First-principles data

Crystal, Space group, System, Method, Remark, Result
Bi3SbTe6, R3m, "-1.5% (0001) biaxial strain, out-of-plane dimension fixed", DFT (LDA), -, energy relative to the unstrained structure 4.866 meV atom⁻¹; average in-plane stress (tensile positive) -1.665 GPa
HfMoN2, P-3m1, "+2% (0001) biaxial strain, out-of-plane dimension fixed", PET-OMat-S (machine-learned potential), -, energy relative to the unstrained structure 13.63 meV atom⁻¹; average in-plane stress (tensile positive) 9.415 GPa
stage-1 RbC8, -, uniaxially strained by -0.75% along [010], DFT-PBE, -, energy relative to the unstrained structure 1.328 meV atom⁻¹; uniaxial stress (tension positive) -4.192 GPa
Pd2TeSeS2, Pc, uniaxially strained by +3.6% along [001], DFT-PBEsol, doubtful: it relaxed to a cell whose proportions differ from the given one's by over 8%, energy relative to the unstrained structure 0.768 meV atom⁻¹; uniaxial stress (tension positive) 0.410 GPa
MgZn5O6, P3m1, uniaxially strained by +1.5% along [1-100], PET-MAD-S 1.6 (machine-learned potential), -, energy relative to the unstrained structure 1.012 meV atom⁻¹; uniaxial stress (tension positive) 1.849 GPa
TiV3Co4Si4, Pm, uniaxially strained by -0.8% along [100], PET-OMat-S (machine-learned potential), -, energy relative to the unstrained structure 0.495 meV atom⁻¹; uniaxial stress (tension positive) -1.610 GPa
Hf3Ti4N7, R-3m, biaxially strained by +1.6% in the (0001) plane, PET-MAD-S 1.6 (machine-learned potential), -, energy relative to the unstrained structure 6.628 meV atom⁻¹; average in-plane stress (tensile positive) 6.346 GPa
MoW3, Fm-3m, -2% biaxial strain in the (001) plane, EAM (force field), -, energy relative to the unstrained structure 21.81 meV atom⁻¹; average in-plane stress (tensile positive) -11.03 GPa
ordered Sn0.125Si0.875, P-43m, biaxially strained by -1% in the (001) plane, MS2, -, energy relative to the unstrained structure 2.299 meV atom⁻¹; average in-plane stress (tensile positive) -1.703 GPa
Nb4AlC3 MAX phase, -, uniaxially strained by +1.5% along [1-100], PET-OMat-S (machine-learned potential), -, energy relative to the unstrained structure 2.961 meV atom⁻¹; uniaxial stress (tension positive) 4.775 GPa
ReSTe, F-43m, biaxially strained by -0.75% in the (001) plane, DFT-PBE, -, energy relative to the unstrained structure 1.075 meV atom⁻¹; average in-plane stress (tensile positive) -1.034 GPa
β-quartz SiO2, -, uniaxially strained by +1.5% along [1-100], MACE-MPA-0 (machine-learned potential), -, energy relative to the unstrained structure 1.286 meV atom⁻¹; uniaxial stress (tension positive) 1.983 GPa
HfZr2GeO8, I-4, biaxially strained by -0.5% in the (001) plane, DFT-PBEsol, -, energy relative to the unstrained structure 0.959 meV atom⁻¹; average in-plane stress (tensile positive) -2.574 GPa
cubic CsSnBr3, Pm-3m, +0.8% biaxial strain in the (001) plane, DFT-PBEsol, doubtful, energy relative to the unstrained structure 0.786 meV atom⁻¹
B1 LiCl, -, "+3% (111) biaxial strain, out-of-plane dimension fixed", DFT-PBE, -, energy relative to the unstrained structure 7.156 meV atom⁻¹; average in-plane stress (tensile positive) 2.078 GPa
Zr5Ge3, P63/mcm, "under uniaxial strain of +3% in the [0001] direction, other dimensions fixed", DFT-PBEsol, doubtful, energy relative to the unstrained structure 12.41 meV atom⁻¹